Calculated properties

Calculations on the Ga-Si pair (Ga_Hf–Si_Hf) in HfZrO4 (HZO) [Pc, No. 7] (polar orthorhombic phase, Hf and Zr in alternate (001) planes, charge 0, spin 1/2, about C1 symmetry, nucleus: Zr with 7 O at 2.04 to 2.33 Å, 3.45 Å from the atom with the most spin) with HSE06 (remark: a lower, rearranged state exists; the isotropic part is numerically unsure by about 3 MHz; the isotropic part lacks core polarization) yield an isotropic hyperfine parameter a for zirconium-91 of 4.00 MHz.

Calculations on Sc on Al's site next to Zr on Al's site in wurtzite AlN [P63mc] (charge 0, spin 1/2, about C1 symmetry, nucleus: Zr with 4 N at 2.04 to 2.12 Å, part of the defect and with the most spin) with PBEsol on HSE06 geometries (remark: hardly checked against measurements for such a metal; much of the isotropic part may be the PAW potential's error; the isotropic part is numerically unsure by about 3 MHz; the orbital term is left out, and may be large; the isotropic part lacks core polarization) yield an isotropic hyperfine parameter a for zirconium-91 of -31.7 MHz.

Calculations on the Hf-Zr pair (Hf_Si–Zr_Si) in alpha-quartz silica (charge +1, spin 1/2, about C1 symmetry, nucleus: Zr with 6 O at 1.90 to 2.82 Å, part of the defect, 2.19 Å from the atom with the most spin) with r2SCAN on HSE06 geometries (remark: the isotropic part is numerically unsure by about 3 MHz; the isotropic part lacks core polarization; in a test radical the isotropic part was over 25% off the all-electron value) yield an isotropic hyperfine parameter a for zirconium-91 of 17.5 MHz.

Calculations on the Al-vacancy pair (Al_Zr–Vac_O) in m-zirconium dioxide (charge 0, spin 1/2, on the O site with 3 Zr at a mean 2.09 Å, about C1 symmetry, nucleus: Zr with 6 O at 2.04 to 2.29 Å, 3.45 Å from the atom with the most spin) with DD-PBE0 on HSE06 geometries (remark: hardly checked against measurements for such a metal; much of the isotropic part may be the PAW potential's error; the isotropic part is numerically unsure by about 3 MHz; the orbital term is left out, and may be large; the isotropic part lacks core polarization) yield an isotropic hyperfine parameter a for zirconium-91 of -48.8 MHz.

With HSE06, we obtain for Zr on Mg's site in MgO [Fm-3m] (charge 0, spin 1, about D4h symmetry, nucleus: Zr with 6 O at 2.21 to 2.28 Å, part of the defect and with the most spin) (remark: hardly checked against measurements for such a metal; much of the isotropic part may be the PAW potential's error; the isotropic part is numerically unsure by about 3 MHz; the orbital term is left out, and may be large; the isotropic part lacks core polarization) an isotropic hyperfine parameter a for zirconium-91 of 119 MHz.

Calculations on La on Zr's site in ZrSiO4 [I41/amd] (charge +1, spin 1, about C1 symmetry, nucleus: Zr with 8 O at 2.05 to 2.31 Å, 2.11 Å from the atom with the most spin) with DD-PBE0 on HSE06 geometries (remark: the defect's images may have set the spin's place; the isotropic part is numerically unsure by about 3 MHz; the isotropic part lacks core polarization) yield an isotropic hyperfine parameter a for zirconium-91 of 5.54 MHz.

With r2SCAN on HSE06 geometries, we obtain for Ta on Hf's site next to Zr on Hf's site in monoclinic HfO2 [P21/c] (charge -1, spin 1, about C1 symmetry, nucleus: Zr with 7 O at 2.06 to 2.29 Å, part of the defect, 3.33 Å from the atom with the most spin) (remark: hardly checked against measurements for such a metal; the isotropic part is numerically unsure by about 3 MHz; the isotropic part lacks core polarization; in a test radical the isotropic part was over 25% off the all-electron value) an isotropic hyperfine parameter a for zirconium-91 of 5.55 MHz.

With r2SCAN on HSE06 geometries, we obtain for the Hf-Zr pair (Hf_Al–Zr_Al) in alpha-aluminum oxide (charge +1, spin 1/2, about C3 symmetry, nucleus: Zr with 6 O at 2.02 to 2.18 Å, part of the defect and with the most spin) (remark: hardly checked against measurements for such a metal; much of the isotropic part may be the PAW potential's error; the isotropic part is numerically unsure by about 3 MHz; the orbital term is left out, and may be large; the isotropic part lacks core polarization; in a test radical the isotropic part was over 25% off the all-electron value) an isotropic hyperfine parameter a for zirconium-91 of 16.6 MHz.